Computed values

Crystal & Symmetry & System & Theory & Remark & Result \\
\hline
cubic Ge1 S6 Si1 Sr2 & Fm-3m, #225 & - & SevenNet-l3i5 (machine-learned potential) & - & mean atomic volume 22 Å3/atom \\
monoclinic Ge5 Se2 Sn3 Te6 & Cm, #8 & iodine substituting for tellurium (site 1 of 6), on 1 of 18 sublattice sites & r2SCAN+SOC & doubtful: it includes the strain energy of another functional's geometry & substitution energy E_sub 0.5 eV \\
tetragonal Hf1 N4 Ti4 & I4/m, #87 & - & SevenNet-0 (machine-learned potential) & without LO-TO splitting & highest phonon wavenumber at q = 0 (without LO–TO splitting) 513 1/cm \\
hexagonal Pt1 Te1 & P6₃/mmc, #194 & (10-10) slab, thickness t = 7.3 Å & DFT (PBEsol) & - & E_vac − EF 4.6 eV \\
PtAg5 & P4/mmm & (110) surface, 4.0 Å film & r2SCAN meta-GGA & - & average nearest-neighbor distance ⟨dNN⟩ 2.774 Å; vertical distance between the film's topmost and bottommost nuclei 2.124 Å; shortest interatomic contact 2.665 Å \\
tetragonal Br2 Cs2 O1 Rb2 & I4/mmm, #139 & - & r2SCAN meta-GGA & - & a 5.515 Å; cell length c 17.98 Å \\
tetragonal Bi2 In9 Sn1 & P4/mmm, #123 & neutral antisite tin on the indium sublattice (site 3 of 4), relative to the pure elements, supercell of 24 atoms & DFT (PBEsol) & - & defect formation enthalpy ΔHf 0.0 eV \\
monoclinic K1 N4 Rb1 & C2/m, #12 & - & DFT (PBEsol) & - & Debye temperature from elastic wave velocities 249.4 K \\
Nb7Au & P4/mmm & Ti substituting for Nb (site 3 of 3), 1 in 28 & SOGGA & - & density of states N(E) averaged over approximately EF ± 0.4 eV 0.875 states/eV per atom \\
hexagonal Ag6 Al1 Mg1 & P-6m2, #187 & neutral silver-site vacancy (site 1 of 2), 24-atom supercell & r2SCAN meta-GGA & doubtful & density of states N(E) averaged over approximately EF ± 0.4 eV 0.308 states/eV per atom \\
trigonal Mo2 N4 Ta1 W1 & P-3m1, #164 & neutral hydrogen interstitial defect, relative to the pure elements, supercell of 32 atoms & r2SCAN meta-GGA & - & defect formation enthalpy ΔHf 1.6 eV \\
hexagonal Ba1 Ru1 Y3 & P6₃/mmc, #194 & - & PET-OMAD-S (machine-learned potential) & - & stiffness matrix element C44 15.88 GPa; Poisson's ratio (Voigt–Reuss–Hill average) 0.255; longitudinal wave velocity of the polycrystalline aggregate 3.445 km s⁻¹; transverse sound velocity vt of the polycrystalline aggregate 1.975 km s⁻¹; Debye temperature from elastic wave velocities 206.3 K \\
MgSc2N & P63/mmc & (11-20) surface, 6.4 Å film & r2SCAN meta-GGA & - & density of states N(E) averaged over approximately EF ± 0.2 eV 0.982 states/eV per atom \\
trigonal Ta2 W1 & P-3m1, #164 & (10-10) slab, thickness t = 7.9 Å & HISS & - & density of states N(E) averaged over approximately EF ± 0.2 eV 0.885 states/eV per atom \\
rhombohedral Au1 Ba2 Cl1 O2 & R-3m, #166 & - & HSE06 hybrid DFT & - & stiffness matrix element C44 12.50 GPa; Poisson's ratio (Voigt–Reuss–Hill average) 0.347; longitudinal wave velocity of the polycrystalline aggregate 3.359 km s⁻¹; transverse sound velocity vt of the polycrystalline aggregate 1.624 km s⁻¹; Debye temperature from elastic wave velocities 183.3 K \\
tetragonal Al4 Sc1 Ti2 & I4/mmm, #139 & hafnium substituting for titanium, on 1 of 8 sublattice sites & r2SCAN+SOC & - & density of states N(E) averaged over approximately EF ± 0.4 eV 0.809 states/eV per atom \\
cubic Ag3 Na1 S4 Zr1 & P-43m, #215 & - & r2SCAN+rVV10 & - & conduction-band effective mass 0.34 m_0 \\
cubic Ga1 Mn2 Zn1 & Fm-3m, #225 & (110) slab, thickness t = 6.2 Å & r2SCAN meta-GGA & - & density of states N(E) averaged over approximately EF ± 0.2 eV 0.583 states/eV per atom; DOS spin polarization near EF -50.72 %; largest local magnetic moment (spin contribution) 4.141 μB \\
rhombohedral Pd3 Se2 & R32, #155 & (0001) slab, thickness t = 7.8 Å & PET-OMat-S (machine-learned potential) & - & E_surf 0.8 J/m^2 \\
trigonal Cu1 I1 O6 Sr1 & P312, #149 & - & SevenNet-l3i5 (machine-learned potential) & - & lowest zone-center optical phonon frequency (negative if imaginary) 108.1 1/cm \\
cubic Ca3 Pt1 Sr1 & Pm-3m, #221 & silver substituting for platinum, Ag doping level: 25% & AM05 & - & density of states N(E) averaged over approximately EF ± 0.4 eV 0.730 states/eV per atom \\
trigonal Au1 Bi2 Cu3 Sn2 & P3m1, #156 & (11-20) slab, thickness t = 10.7 Å & DFT (PBEsol) & - & density of states N(E) averaged over approximately EF ± 0.2 eV 0.391 states/eV per atom \\
monoclinic Ca2 Ni3 O8 & C2/m, #12 & (110) slab, thickness t = 15.0 Å & r2SCAN meta-GGA & - & electron affinity 4.9 eV \\
AgMnO2 & C2/m & (100) surface, 10.7 Å film & r2SCAN+rVV10 & not the ground state & largest local magnetic moment (spin contribution) 3.732 μB \\